1. SrAg6As2 (space group #123), neutral Sr vacancy, 36-atom cell: DFT (r2SCAN) mean outward shift of the defect site's first shell of neighbours -0.037 Å, largest shift of a host atom 0.056 Å
2. Rh3Ni (space group #139): hybrid DFT (HSE06) density of states within about 0.4 eV of the Fermi level 0.683 states/eV per atom, spin polarisation near the Fermi level -22.61 %, largest spin moment on one atom 1.203 μB
3. SrZn3 (100) surface (space group #59), 6.4 Å film: DFT (r2SCAN) mean distance to the nearest neighbour 2.676 Å, distance between the film's outermost nuclei 5.388 Å, shortest distance between two atoms 2.519 Å
4. BiF2Cl (001) surface (space group #63), 3.6 Å film: hybrid DFT (HSE06) ionization potential 8.95 eV
5. EuCuSb (space group #194), neutral Cu-on-Sb antisite, 24-atom cell: hybrid DFT (HSE06) spin polarisation near the Fermi level 49.07 %, net spin moment of the cell 56.73 μB, largest spin moment on one atom 6.974 μB
6. Ga3AlSeTe5 (space group #8): WC hole mass (harmonic mean over directions) 0.651 m_e
7. cubic antiperovskite Sr3SnO, As at the Sn position, 1 in 7: hybrid DFT (HSE06) computed widest gap near the Fermi level 0.263 eV, computed gap between filled and empty levels 0.000 eV
8. CsLaIn2Br6 (space group #146), neutral Br vacancy (2-fold site), 30-atom cell, from the pure elements: hybrid DFT (HSE06) (remark: doubtful: it includes the strain energy of another functional's geometry) formation energy 3.34 eV
9. At2Br (space group C2), sheet, 3 layers: r2SCAN+D3(BJ) ionization potential 6.15 eV
10. IrCo2Ni2Al5 (110) surface (space group #99), 4.1 Å film: DFT (r2SCAN) (remark: doubtful) density of states within about 0.2 eV of the Fermi level 0.541 states/eV per atom
11. Al2PBi (space group #122): DFT (PBEsol) (remark: doubtful) mean electronic relative permittivity 12.66, long-wavelength refractive index (mean over directions) 3.558
12. ZrPd2 (space group #139): MS0 density of states within about 0.4 eV of the Fermi level 0.539 states/eV per atom
13. PbB2Se4 (space group #97), Sb at the Se position, 1 in 16: DFT (r2SCAN) computed widest gap near the Fermi level 1.613 eV, computed gap between filled and empty levels 0.000 eV
14. Mg14AgIn (space group #123), neutral interstitial N, 32-atom cell: r2SCAN+SOC density of states within about 0.4 eV of the Fermi level 0.376 states/eV per atom
15. LaMo23Ir8 (space group #119): DFT (r2SCAN) (remark: doubtful: the cell's symmetry or starting geometry may have kept it from a lower structure) density of states within about 0.4 eV of the Fermi level 1.072 states/eV per atom
16. ordered AlP0.5As0.5 (100) surface (space group #29), 6.8 Å film: hybrid DFT (HSE06) surface energy 0.39 J/m²
17. Hf2S (space group #194), Cd at the Hf position, 1 in 16: DFT (r2SCAN) substitution energy 1.30 eV
18. Ge3C (11-20) surface (space group #166), 9.1 Å film: DFT (LDA) density of states within about 0.2 eV of the Fermi level 0.329 states/eV per atom
19. V4Co4Si3Ge (space group #215): DFT (PBEsol) density 6.350 g/cm³, mean distance to the nearest neighbour 2.322 Å, lattice constant a 5.383 Å, mean distance from Si to its 4 nearest neighbours 2.322 Å, mean distance from Ge to its 4 nearest neighbours 2.357 Å
20. Tl2TiCl2Br4 (110) surface (space group #12), 11.5 Å film: DFT (r2SCAN) electron affinity 5.05 eV
21. SiO2 (space group #1), vanadium at the Si position (site 2 of 4), 1 in 16: hybrid DFT (HSE06) (remark: doubtful) computed widest gap near the Fermi level 3.134 eV [measured: undoped SiO2 (amorphous, fused silica): band gap 8.9 eV]
22. Zr2TaGe2 (100) surface (space group #127), 3.5 Å film: DFT (r2SCAN) mean distance to the nearest neighbour 2.752 Å, distance between the film's outermost nuclei 2.133 Å, shortest distance between two atoms 2.623 Å
23. PdAgZnIn (space group #216), Al at the Zn position, 1 in 8: MACE-MPA-0 (machine-learned potential) substitution energy -0.19 eV
24. ScHf2Co4Si4 (space group C2/m), neutral Hf vacancy, 33-atom cell, from the pure elements: hybrid DFT (HSE06) (remark: doubtful: it includes the strain energy of another functional's geometry) formation energy 5.00 eV